DFT results

| formula | space group | system | theory | mean atomic volume [Å³ per atom] |
|---|---|---|---|---|
| Zr₂HfLi | No. 25 | uniaxially strained by +1.5% along [001] | MACE-MPA-0 (machine-learned potential) | 21.7 |